Computed values

- NbMnB4 (space group P6/mmm): DFT (r2SCAN) mean Bader charge on niobium atoms 1.41 e, mean Bader charge on manganese atoms 1.00 e, mean Bader charge on boron atoms -0.60 e
- LiBaPd2Ge2 (space group P-3m1): DFT (r2SCAN) mean Bader charge on lithium atoms 0.86 e, mean Bader charge on barium atoms 1.26 e, mean Bader charge on palladium atoms -0.79 e, mean Bader charge on germanium atoms -0.27 e